First-principles data

Formula & Symmetry & Case & Functional & Remark & Result \\
\hline
BiSb3Se4Te2 & Cm & - & r2SCAN+D3(BJ) & - & E_form -0.2 eV/atom \\
RuRh & P-3m1 & (10-11) surface, 9.0 Å film & vdW-DF2 & - & electron work function 5.1 eV \\
ordered Mg0.25Cd0.75O & Cmmm, #65 & neutral hydrogen interstitial, 32-atom cell, from the pure elements & PBEsol & - & defect formation enthalpy ΔH_f 0.6 eV \\
Ta4Ru3Al(110) slab & P4/mmm, #123 & 4.2 Å film & HSEsol & - & calculated electronic band gap 0.0 eV \\
Sc2Ag3 & I4/mmm, #139 & - & HSE06 & doubtful: it includes the strain energy of another functional's geometry & E_form -0.3 eV/atom \\
AsSeCl & P3m1 & - & PBEsol+D3 & - & effective mass of electrons 0.25 m₀ \\
FeTi2Si2 & P4/mbm, #127 & - & LDA & - & magnetic moment 0.3 μB/atom \\
RhGa4 & P-421c & - & PET-OMat-S (machine-learned potential) & without LO-TO splitting & top zone-centre optical mode 234 cm⁻¹ \\
TiCrAs & P-62m & (10-10) surface, 5.7 Å film & CHGNet 0.3.0 (machine-learned potential) & - & γ_surf 1.1 J m-2 \\
Ca3AgIn2(110) slab & P4/mmm, #123 & 7.8 Å film & r²SCAN & - & electron work function 3.3 eV \\
In6P4AsSb & C2, #5 & neutral phosphorus monovacancy (site 4 of 4), 36-atom cell & HSE06 & doubtful & total spin magnetic moment of the cell 1 Bohr magnetons \\
YAl2In3Te6 & C2/m, #12 & - & PET-OMAD-S (machine-learned potential) & - & E_form -0.5 eV/atom \\